r2SCAN+rVV10 predicts that Mn/Cu(100) (single adatom, 1.5% biaxial compression) (remark: not checked against measurements) has a minimum activation energy for surface diffusion by hopping of 0.400 eV.

RPBE gives a single Na atom adsorbed on the bare Ta-terminated θ-TaN(0001) surface (remark: the same calculation in r2SCAN+rVV10 missed its lab check on barriers) a minimum activation energy for surface diffusion by hopping of 0.023 eV.

RPBE gives an Al adatom on Rh(111) (remark: the same calculation in r2SCAN+rVV10 missed its lab check on barriers) a minimum activation energy for surface diffusion by hopping of 0.188 eV.

PBEsol predicts that an isolated W atom adsorbed on Ta(110) covered by two pseudomorphic Ti overlayers (remark: not checked against measurements; a lower route may have been missed; the program warned about an electronic state; the added element's arrangement is assumed) has a minimum activation energy for surface diffusion by hopping of 0.485 eV.

PBEsol predicts that a single Zr adatom on 1L-WS2 (remark: the same calculation in r2SCAN+rVV10 missed its lab check on barriers; a closer site of lower spin may have been missed; the adatom is metastable, as it's lower once it enters or rearranges the surface) has a minimum activation energy for surface diffusion by hopping of 0.698 eV.

r2SCAN+rVV10 gives a Zn adatom on Ni(100) (remark: this method missed its lab check on barriers) a minimum activation energy for surface diffusion by hopping of 0.509 eV.

PBEsol predicts that a single adsorbed gold atom on (110)-oriented molybdenum strained 3% in biaxial tension (remark: not checked against measurements) has a minimum activation energy for surface diffusion by hopping of 0.238 eV.

r2SCAN+rVV10 gives a single Si atom adsorbed on clean TiC(100) (remark: this method missed its lab check on barriers) a minimum activation energy for surface diffusion by hopping of 0.252 eV.

PBEsol predicts that a Ta adatom on W(211) (remark: the same calculation in r2SCAN+rVV10 missed its lab check on barriers) has a minimum activation energy for surface diffusion by hopping of 0.705 eV, an activation energy for adatom hopping in the second easiest direction of 3.274 eV and an exchange diffusion barrier with a surface atom of 1.981 eV.

RPBE predicts that a single Pd adatom on bare TiN(111), ending in Ti (remark: the same calculation in r2SCAN+rVV10 missed its lab check on barriers; the program warned about an electronic state; the slab's magnetism may be an artefact) has a minimum activation energy for surface diffusion by hopping of 0.115 eV.

r2SCAN+rVV10 predicts that a single Au adatom on bare ZrN(100) (remark: this method missed its lab check on barriers; the program warned about an electronic state) has a minimum activation energy for surface diffusion by hopping of 0.076 eV.

PBEsol predicts that a Ru adatom on I-covered Ru(0001) (θ = 0.25 ML) (remark: not checked against measurements; functionals disagree on its spin; the added element's arrangement is assumed) has a minimum activation energy for surface diffusion by hopping of 0.426 eV.

PBEsol predicts that a single Ni adatom on Nb(100) (remark: the same calculation in r2SCAN+rVV10 missed its lab check on barriers) has a minimum activation energy for surface diffusion by hopping of 0.998 eV and an exchange diffusion barrier with a surface atom of 1.134 eV.